Ac₂SeSTe (P3m1); MACE-MPA-0+D3(BJ) (machine-learned potential); ΔE_mix vs. P3̄m1 Ac₂S₂Te and P3̄m1 Ac₂Se₂Te: 13.37 meV atom⁻¹